DFT results

[r²SCAN on r²SCAN+rVV10 geometries] unsupported 8-cation-layer (011) slab cleaved from ferroelectric o-Hf0.5Zr0.5O2 (Pca21), P ∥ c, alternating Hf/Zr planes, 2 H2O(ads)/37 Å² on each face (remark: the same calculation in r2SCAN+rVV10 missed its lab check; includes the effect of the field from its faces' net charge; it may have no barrier to the lower form; rough, as the bare film leaves this phase; only metastable): mean H2O uptake energy per molecule, relative to the adsorbate-free film (negative if downhill) = -1.202 eV
[LDA on r²SCAN+rVV10 geometries] free-standing (110) slab of cubic (Fm-3m) ZrO2 with 8 cation layers, surface loading of 2 H2O for every 36 Å² of each face (remark: the same calculation in r2SCAN+rVV10 missed its lab check; the film left that phase as it relaxed, and what it became depends on the search; rough, as the bare film leaves this phase): mean H2O uptake energy per molecule, relative to the adsorbate-free film (negative if downhill) = -1.965 eV
[one-shot HSE06 on r²SCAN+rVV10 orbitals and geometries] polar o-HfO2 (011) (bulk Pmn2_1, free-standing slab, 5 cation layers), indexed on a 3.4 × 5.1 × 3.8 Å cell, with 4 H2O taken up on each face per 43 Å² cell, faces named by its polarization as cut (remark: the same calculation in r2SCAN+rVV10 missed its lab check; the film left that phase as it relaxed, and what it became depends on the search; rough, as the bare film leaves this phase): mean H2O uptake energy per molecule, relative to the adsorbate-free film (negative if downhill) = -0.941 eV